First-principles data

Calculations on In₄TeSeS₂ (P3m1) with GW (G0W0@PBE) yield a theoretical band gap of 0.61 eV. Calculations on the (010) surface of Al2AsP (Pmc21) (13.6 Å film) with HSE06@PBE yield a theoretical band gap of 2.05 eV. With HSE06@PBE, we obtain for KBiAlTaO<sub>6</sub> (P4mm, No. 99) a theoretical band gap of 3.94 eV. Calculations on InGaAlP<sub>3</sub> (P3m1, No. 156) with HSE06@PBE yield a theoretical band gap of 1.95 eV.